r²SCAN run on Tb2Rh3Ge5 (Ibam) finished: closest Rh–Ge contact distance = 2.37 angstrom, closest Tb–Ge contact distance = 2.96 angstrom
r²SCAN run on V15Mn (Cmmm) finished: closest V–Mn contact distance = 2.54 angstrom, V–V nearest-neighbor distance = 2.56 angstrom
r²SCAN run on Ca2Au4ZnSi3 (P-4m2) finished: closest Au–Si contact distance = 2.41 angstrom, closest Au–Zn contact distance = 2.56 angstrom, closest Ca–Si contact distance = 3.26 angstrom
r²SCAN+rVV10 run on Fr2RbPuCl6 (Fm-3m) finished: closest Pu–Cl contact distance = 2.69 angstrom, closest Rb–Cl contact distance = 3.05 angstrom, closest Fr–Cl contact distance = 4.07 angstrom